Calculated properties

1. Zr-doped rocksalt Zn0.67Mg0.33O with Zr on 4.17% of cation sites and charge-compensating cation vacancies on 4.17%, stress-free, one quasi-random Zn28Mg16Zr2O48 cell: LDA (remark: the same calculation in HSE06 missed its lab check) theoretical VBM–CBM gap (counting any defect levels) 2.02 eV